## 4H-SiC [P63mc], C vacancy neighboring vanadium replacing Si, 4H polytype, charge +2, spin 1/2, on the hexagonal site of C and the quasi-cubic site of Si, about Cs symmetry, nucleus: V with 3 C at 1.93 to 2.06 Å, part of the defect and with the most spin
HSE06 results
remark: transition-metal guests' couplings missed their lab check; the orbital term is left out, and may be large
⁵¹V principal hyperfine parameter A_ii closest to zero: -46.0 MHz
A(⁵¹V) principal value (second largest in magnitude): 82.5 MHz
principal ⁵¹V hyperfine coupling constant of largest magnitude: -229 MHz
core-polarization contribution to the isotropic ⁵¹V hyperfine coupling constant: -252 MHz